Calculated properties

With r²SCAN+D3(BJ), we obtain for TaMoSSe3 (P3m1) a formation energy of -0.88 eV per atom.
With DFT (r2SCAN), we obtain for AgSbAs2 (I-42d) a wavenumber of the lowest-lying optical phonon at the Brillouin zone centre (negative if imaginary) of 27.08 1/cm.